First-principles data

r2SCAN gives an interstitial O$_{2}$ molecule in a-GaZnO with Ga:Zn = 1:1 (charge -1, as a superoxide ion, with O bonded to Zn at 2.09 Å, Zn at 2.09 Å, and O bonded to Zn at 2.09 Å) (remark: a learned potential made the glass) a bond length d(O-O) of 1.326 Å, a highest harmonic wavenumber of the defect with the host atoms frozen of 1174 1/cm and a mean QTAIM charge of those O atoms of -0.41 e.
r2SCAN predicts that O interstitial in 2:3:1 (In:Ga:Zn) amorphous In-Ga-Zn oxide (charge 0, as a peroxide ion, with O bonded to Ga at 1.90 Å, In at 2.16 Å, and O bonded to Ga at 1.94 Å, Zn at 2.18 Å) (remark: a learned potential made the glass) has a bond length d(O-O) of 1.461 Å, a highest harmonic wavenumber of the defect with the host atoms frozen of 882 1/cm and a mean QTAIM charge of those O atoms of -0.71 e.